{"compound": "non-crystalline Ga-Zn oxide of metal composition Ga:Zn = 2:1", "system": "O atom (bonded to 3 Ga at 1.90 to 1.92 Å), defect-free, quenched sample 7", "method": "r2SCAN with semicore states", "remark": "such values missed their lab check; a learned potential made the glass", "¹⁷O quadrupolar coupling constant C_Q [MHz]": 6.33}
{"compound": "amorphous Ga-Zn oxide (Ga:Zn = 5:1)", "system": "O atom (bonded to 3 Ga and 1 Zn; 2.90 Å from the defect) at an O vacancy holding two H (charge +2; as one H on metal and a hydroxyl; the missing O was bonded to 3 Ga; nearest metals Ga at 1.8 Å, Ga at 1.8 Å, Ga at 2.5 Å, Ga at 3.3 Å and Ga at 3.4 Å)", "method": "r2SCAN", "remark": "such values missed their lab check; a learned potential made the glass", "¹⁷O quadrupolar coupling constant C_Q [MHz]": -3.22, "η_Q": 0.51}
{"compound": "a-InGaZnO (In:Ga:Zn = 3:1:1)", "system": "O atom (bonded to 3 In; 2.94 Å from the defect) at an O vacancy with one H 3.9 Å away (charge +1; as H on metal; the missing O was bonded to 1 In and 3 Zn; the metals nearest to the vacant site are Zn at 2.0 Å, Zn at 2.1 Å, Zn at 2.4 Å, In at 2.5 Å and In at 3.0 Å)", "method": "r2SCAN", "remark": "such values missed their lab check; a learned potential made the glass", "¹⁷O quadrupolar coupling constant C_Q [MHz]": 4.99, "η_Q": 0.53}
{"compound": "amorphous InGaZnO4 generated with a cooling rate of 3 K/ps", "system": "O atom (bonded to 2 In and 1 Ga; 3.28 Å from the defect) at interstitial H (charge -1; as a hydroxyl; nearest metals Ga at 2.3 Å, Zn at 2.4 Å, Zn at 2.5 Å, Zn at 2.6 Å and In at 2.6 Å)", "method": "HSE06 on r2SCAN geometries", "remark": "such values missed their lab check; a learned potential made the glass; it may ionize in a larger cell; metals trap two of the electrons, and in HSE06 such forms are almost never as stable as charge +1", "¹⁷O quadrupolar coupling constant C_Q [MHz]": 3.08}
{"compound": "non-crystalline In-Ga oxide of metal composition In:Ga = 1:5", "system": "O atom (bonded to 1 In and 2 Ga; 2.45 Å from the defect) at interstitial H (charge +1; as a hydroxyl; nearest metals Ga at 2.4 Å, Ga at 2.6 Å, Ga at 2.7 Å, In at 2.8 Å and In at 2.9 Å)", "method": "LAK on r2SCAN geometries", "remark": "such values missed their lab check; a learned potential made the glass", "¹⁷O quadrupolar coupling constant C_Q [MHz]": 4.98}
{"compound": "a-InGaZnO (In:Ga:Zn = 1:4:1)", "system": "O atom (bonded to 1 In and 2 Ga at 1.88 to 2.17 Å), defect-free, quenched sample 7", "method": "r2SCAN with semicore states", "remark": "such values missed their lab check; a learned potential made the glass", "¹⁷O quadrupolar coupling constant C_Q [MHz]": 5.39}
{"compound": "non-crystalline In-Zn oxide of metal composition In:Zn = 5:1", "system": "O atom (bonded to 2 In and 1 Zn; 2.90 Å from the defect) at interstitial H (charge -1; as a hydroxyl; nearest metals Zn at 2.5 Å, Zn at 2.6 Å, In at 2.7 Å, In at 2.7 Å and In at 2.8 Å)", "method": "r2SCAN", "remark": "such values missed their lab check; a learned potential made the glass; it may ionize in a larger cell; metals trap two of the electrons, and in HSE06 such forms are almost never as stable as charge +1", "¹⁷O quadrupolar coupling constant C_Q [MHz]": 4.50, "η_Q": 0.14}
{"compound": "a-InGaZnO (In:Ga:Zn = 2:3:1)", "system": "O atom (bonded to 2 In and 2 Ga; 2.63 Å from the defect) at an O vacancy holding one H (charge -1; as H on metal; the missing O was bonded to 2 In and 2 Ga; nearest metals Ga at 1.8 Å, In at 2.4 Å, Ga at 2.5 Å, In at 3.1 Å and In at 3.3 Å)", "method": "LAK on r2SCAN geometries", "remark": "such values missed their lab check; a learned potential made the glass; it may ionize in a larger cell; metals trap two of the electrons, and in HSE06 such forms are almost never as stable as charge +1", "¹⁷O quadrupolar coupling constant C_Q [MHz]": -2.57}
{"compound": "a-InGaZnO (In:Ga:Zn = 2:1:1)", "system": "O atom (bonded to 3 In and 1 Zn; 2.75 Å from the defect) at an O vacancy (charge +2; the missing O was bonded to 2 In and 1 Ga; nearest metals In at 2.0 Å, In at 2.3 Å, Ga at 2.5 Å, In at 3.1 Å and In at 3.4 Å)", "method": "HSE06 on r2SCAN geometries", "remark": "such values missed their lab check; a learned potential made the glass; includes a lasting rearrangement of the glass", "¹⁷O quadrupolar coupling constant C_Q [MHz]": -1.88}
{"compound": "a-InGaZnO (In:Ga:Zn = 2:1:3)", "system": "O atom (bonded to 3 In and 1 Ga; 2.73 Å from the defect) at an O vacancy holding one H (charge +1; as H on metal; the missing O was bonded to 2 In, 1 Ga and 1 Zn; nearest metals Ga at 1.7 Å, In at 2.2 Å, In at 2.5 Å, Zn at 2.5 Å and Ga at 3.2 Å)", "method": "r2SCAN", "remark": "such values missed their lab check; a learned potential made the glass", "¹⁷O quadrupolar coupling constant C_Q [MHz]": 3.85, "η_Q": 0.67}
{"compound": "non-crystalline In-Zn oxide of metal composition In:Zn = 1:1", "system": "O atom (bonded to 1 In and 3 Zn at 1.90 to 2.14 Å), defect-free, quenched sample 6", "method": "LAK on r2SCAN geometries", "remark": "such values missed their lab check; a learned potential made the glass", "¹⁷O quadrupolar coupling constant C_Q [MHz]": -1.53}
{"compound": "a-InGaZnO (In:Ga:Zn = 3:2:1)", "system": "O atom (bonded to 2 In, 1 Ga and 1 Zn; 3.12 Å from the defect) at interstitial H (charge +1; as a hydroxyl; nearest metals In at 2.5 Å, In at 2.5 Å, In at 2.6 Å, In at 3.1 Å and Ga at 3.3 Å)", "method": "HSE06 on r2SCAN geometries", "remark": "such values missed their lab check; a learned potential made the glass", "¹⁷O quadrupolar coupling constant C_Q [MHz]": 2.16}
{"compound": "non-crystalline In-Ga oxide of metal composition In:Ga = 3:1", "system": "O atom (bonded to 2 In and 1 Ga; 3.11 Å from the defect) at an O vacancy (charge 0; the missing O was bonded to 3 In and 1 Ga; nearest metals Ga at 1.6 Å, In at 2.0 Å, In at 2.3 Å, In at 2.7 Å and Ga at 3.4 Å)", "method": "r2SCAN", "remark": "such values missed their lab check; a learned potential made the glass; it may ionize in a larger cell", "¹⁷O quadrupolar coupling constant C_Q [MHz]": 4.02, "η_Q": 0.32}
{"compound": "non-crystalline In-Ga oxide of metal composition In:Ga = 1:1", "system": "O atom (bonded to 2 In and 1 Ga; 3.41 Å from the defect) at an O vacancy (charge +2; the missing O was bonded to 1 In and 2 Ga; nearest metals In at 2.4 Å, Ga at 2.9 Å, In at 3.3 Å, Ga at 3.4 Å and Ga at 3.5 Å)", "method": "HSE06 on r2SCAN geometries", "remark": "such values missed their lab check; a learned potential made the glass; includes a lasting rearrangement of the glass", "¹⁷O quadrupolar coupling constant C_Q [MHz]": 6.48}
{"compound": "non-crystalline In-Zn oxide of metal composition In:Zn = 2:1", "system": "O atom (bonded to 4 In; 2.48 Å from the defect) at an O vacancy (charge 0; the missing O was bonded to 3 In and 1 Zn; nearest metals In at 1.6 Å, Zn at 1.8 Å, In at 2.0 Å, In at 2.9 Å and In at 3.7 Å)", "method": "HSE06 on r2SCAN geometries", "remark": "such values missed their lab check; a learned potential made the glass; includes a lasting rearrangement of the glass", "¹⁷O quadrupolar coupling constant C_Q [MHz]": -2.18}
{"compound": "amorphous In-Ga-Zn oxide (In:Ga:Zn = 3:1:2)", "system": "O atom (bonded to 2 In and 2 Zn; 2.72 Å from the defect) at an O vacancy holding one H (charge -1; as H on metal; the missing O was bonded to 3 In and 1 Ga; nearest metals In at 2.0 Å, Ga at 2.1 Å, In at 2.2 Å, In at 2.2 Å and Zn at 3.3 Å)", "method": "r2SCAN", "remark": "such values missed their lab check; a learned potential made the glass; it may ionize in a larger cell; metals trap two of the electrons, and in HSE06 such forms are almost never as stable as charge +1", "¹⁷O quadrupolar coupling constant C_Q [MHz]": 2.40, "η_Q": 0.33}
{"compound": "amorphous Ga-Zn oxide (Ga:Zn = 1:5)", "system": "O atom (bonded to 1 Ga and 3 Zn; 2.76 Å from the defect) at an O vacancy with one H 2.4 Å away (charge -1; as H on metal; the missing O was bonded to 4 Zn; the metals nearest to the vacant site are Zn at 1.6 Å, Zn at 1.6 Å, Zn at 1.8 Å, Zn at 2.3 Å and Zn at 3.2 Å)", "method": "HSE06 on r2SCAN geometries", "remark": "such values missed their lab check; a learned potential made the glass; the structure isn't a minimum in HSE06; it may ionize in a larger cell; metals trap two of the electrons, and in HSE06 such forms are almost never as stable as charge +1", "¹⁷O quadrupolar coupling constant C_Q [MHz]": 5.02}
{"compound": "a-InGaZnO (In:Ga:Zn = 1:2:1)", "system": "O atom (bonded to 3 Ga; 3.06 Å from the defect) at an O vacancy holding one H (charge -1; as H on metal; the missing O was bonded to 1 In and 2 Ga; nearest metals Ga at 1.7 Å, Ga at 2.1 Å, Ga at 2.5 Å, In at 3.2 Å and In at 3.4 Å)", "method": "r2SCAN", "remark": "such values missed their lab check; a learned potential made the glass; metals trap two of the electrons, and in HSE06 such forms are almost never as stable as charge +1; includes a lasting rearrangement of the glass", "¹⁷O quadrupolar coupling constant C_Q [MHz]": 5.91, "η_Q": 0.83}
{"compound": "a-InGaZnO (In:Ga:Zn = 1:3:2)", "system": "O atom (bonded to 1 In, 1 Ga and 1 Zn; 3.60 Å from the defect) at interstitial H (charge +1; as a hydroxyl; nearest metals Zn at 2.3 Å, In at 2.6 Å, Ga at 2.8 Å, Zn at 2.9 Å and Ga at 2.9 Å)", "method": "LAK on r2SCAN geometries", "remark": "such values missed their lab check; a learned potential made the glass; includes a lasting rearrangement of the glass", "¹⁷O quadrupolar coupling constant C_Q [MHz]": 4.70}
{"compound": "non-crystalline In-Zn oxide of metal composition In:Zn = 1:2", "system": "O atom (neighbours Zn at 1.97 Å (which has 4 O), Zn at 2.01 Å (4 O), In at 2.09 Å (5 O), In at 2.24 Å (5 O); 2.53 Å from the defect) at an O vacancy with one H 2.4 Å away (charge -1; as H on metal; the missing O was bonded to 2 In and 2 Zn; the metals nearest to the vacant site are In at 1.8 Å, Zn at 2.2 Å, In at 2.4 Å, Zn at 2.4 Å and Zn at 3.5 Å)", "method": "HSE06 on r2SCAN geometries", "remark": "such values missed their lab check; a learned potential made the glass; it may ionize in a larger cell; metals trap two of the electrons, and in HSE06 such forms are almost never as stable as charge +1", "¹⁷O quadrupolar coupling constant C_Q [MHz]": 1.48, "η_Q": 0.10}
{"compound": "non-crystalline In-Ga oxide of metal composition In:Ga = 2:1", "system": "O atom (bonded to 1 In and 2 Ga; 3.04 Å from the defect) at an O vacancy holding one H (charge +1; as H on metal; the missing O was bonded to 2 In and 1 Ga; nearest metals Ga at 2.0 Å, In at 2.1 Å, In at 2.2 Å, In at 3.4 Å and In at 3.6 Å)", "method": "LAK on r2SCAN geometries", "remark": "such values missed their lab check; a learned potential made the glass; includes a lasting rearrangement of the glass", "¹⁷O quadrupolar coupling constant C_Q [MHz]": 5.72}
{"compound": "a-InGaZnO (In:Ga:Zn = 5:1:6)", "system": "O atom (bonded to 2 In and 2 Zn; 2.30 Å from the defect) at an O vacancy with one H 2.5 Å away (charge -1; as H on metal; the missing O was bonded to 2 In and 2 Zn; the metals nearest to the vacant site are In at 1.6 Å, In at 1.9 Å, In at 2.5 Å, Zn at 2.5 Å and Zn at 2.8 Å)", "method": "r2SCAN", "remark": "such values missed their lab check; a learned potential made the glass; it may ionize in a larger cell; metals trap two of the electrons, and in HSE06 such forms are almost never as stable as charge +1; includes a lasting rearrangement of the glass", "¹⁷O quadrupolar coupling constant C_Q [MHz]": 3.19, "η_Q": 0.50}
{"compound": "amorphous Ga2O3", "system": "O atom (bonded to 3 Ga; 3.83 Å from the defect) at an O vacancy holding two H (charge +2; as one H on metal and a hydroxyl; the missing O was bonded to 3 Ga; nearest metals Ga at 1.8 Å, Ga at 1.9 Å, Ga at 2.3 Å, Ga at 3.0 Å and Ga at 3.7 Å)", "method": "r2SCAN", "remark": "such values missed their lab check; a learned potential made the glass", "¹⁷O quadrupolar coupling constant C_Q [MHz]": 5.65, "η_Q": 0.46}
{"compound": "non-crystalline In-Ga oxide of metal composition In:Ga = 1:2", "system": "O atom (bonded to 4 Ga at 1.87 to 2.22 Å), defect-free, quenched sample 7", "method": "LAK on r2SCAN geometries", "remark": "such values missed their lab check; a learned potential made the glass", "¹⁷O quadrupolar coupling constant C_Q [MHz]": 2.45}